According to r²SCAN+rVV10, against HSE06's band edges, H at an interstitial site (H_i) in BeCu2GeSe4 [I-4] has a defect formation energy of interstitial hydrogen in the +1 charge state for E_F at the top of the valence band of 1.26 eV.